First-principles data

LTO La$_2$NiO$_4$, Pb replacing La, 12.5% Pb by DFT (r2SCAN) => density of states within about 0.4 eV of the Fermi level 0.045 states/eV per atom, spin polarisation near the Fermi level 95.51 %
InGaSSe in Pmn21, (100) surface, 5.8 Å film by DFT (PBEsol) => surface energy 0.6 J/m2
Bi$_3$InSb$_2$Te$_9$ in Cm, atomically thin sheet, 1 layer by HSE06+D3(BJ) => theoretical smallest direct gap 1.140 eV, hole mass (harmonic mean over directions) 0.461 m_e
Zr$_6$FeSb$_2$ in P31m, Ta replacing Zr (14-fold site), 1 in 18 by hybrid DFT (HSE06) => substitution energy 0.3 eV
Ti$_4$W in P2$_1$/m by r2SCAN+SOC (remark: doubtful: it includes the strain energy of another functional's geometry) => formation energy 0.1 eV/atom
InAl9Sb10 in P1, Mg substituting for Al (site 9 of 9), 1 in 18 by DFT (r2SCAN) => substitution energy 0.4 eV
Pb3Sn2S3Se2 in I4mm, (110) surface, 5.9 Å film by hybrid DFT (HSE06) => theoretical smallest direct gap 1.958 eV
BaMgBiH in P4/nmm by DFT (LDA) => theoretical smallest direct gap 0.952 eV
SnGeSe$_2$ in P2$_1$/c, atomically thin sheet, 1 layer by HISS => electron affinity 3.2 eV
gold(0001) surface in R$\bar{3}$m, 7.1 Å film by PBEsol+D3(BJ) => density of states within about 0.2 eV of the Fermi level 0.327 states/eV per atom
titanium diselenide in Pca2$_1$ by hybrid DFT (HSE06) => formation energy -1.0 eV/atom
VIr$_8$Ni$_2$(100) surface in C2/m, 6.5 Å film by DFT (PBEsol) => surface energy 2.9 J/m2